Relaxed structures from a DFT study of a free-standing (110) film of 6 cation layers cut from tetragonal (P42/nmc) HfO2; indexed on a 3.6 × 3.6 × 5.2 Å cell, 1×2 cell, bare

They can include metastable forms, forms that only their symmetry keeps from distorting, and reference structures, such as a clean host or a free molecule. Many lattices were held, and may come from another functional. Learned potentials proposed many of the starting structures, and made any amorphous part.

A film (24 Hf and 48 O atoms), relaxed in r2SCAN+rVV10:
72
Lattice="5.0421 0 0 0 10.3141 0 0 0 29.3" pbc="T T F"
O 1.089 2.384 7.021
O 1.089 7.541 7.021
O 3.571 4.764 7.278
O 3.571 9.921 7.278
Hf 2.334 1.122 7.914
Hf 2.334 6.279 7.914
Hf 4.895 3.549 8.153
Hf 4.895 8.706 8.153
O 1.082 5.026 8.721
O 1.082 10.183 8.721
O 3.805 1.964 9.063
O 3.805 7.122 9.063
O 1.312 2.291 9.608
O 1.312 7.448 9.608
O 4.04 4.347 10.003
O 4.04 9.504 10.003
Hf 0.194 0.799 10.493
Hf 0.194 5.957 10.493
Hf 2.725 3.104 10.876
Hf 2.725 8.261 10.876
O 1.51 4.693 11.338
O 1.51 9.85 11.338
O 3.779 1.513 11.811
O 3.779 6.67 11.811
O 1.233 1.931 12.194
O 1.233 7.088 12.194
O 3.517 3.91 12.684
O 3.517 9.068 12.684
Hf 2.311 0.374 13.123
Hf 2.311 5.531 13.123
Hf 4.836 2.644 13.537
Hf 4.836 7.801 13.537
O 0.993 4.261 13.969
O 0.993 9.418 13.969
O 3.765 1.068 14.48
O 3.765 6.225 14.48
O 1.27 1.499 14.82
O 1.27 6.656 14.82
O 4.042 3.464 15.331
O 4.042 8.621 15.331
Hf 0.199 5.08 15.763
Hf 0.199 10.237 15.763
Hf 2.725 2.194 16.177
Hf 2.725 7.351 16.177
O 1.517 3.813 16.617
O 1.517 8.97 16.617
O 3.802 0.636 17.106
O 3.802 5.793 17.106
O 1.257 1.054 17.489
O 1.257 6.211 17.489
O 3.526 3.031 17.962
O 3.526 8.188 17.962
Hf 2.311 4.62 18.424
Hf 2.311 9.777 18.424
Hf 4.842 1.768 18.807
Hf 4.842 6.925 18.807
O 0.996 3.376 19.297
O 0.996 8.533 19.297
O 3.724 0.276 19.692
O 3.724 5.433 19.692
O 1.231 0.602 20.237
O 1.231 5.759 20.237
O 3.955 2.698 20.579
O 3.955 7.855 20.579
Hf 0.142 4.174 21.147
Hf 0.142 9.332 21.147
Hf 2.703 1.444 21.386
Hf 2.703 6.601 21.386
O 1.466 2.959 22.023
O 1.466 8.116 22.023
O 3.947 0.182 22.279
O 3.947 5.339 22.279
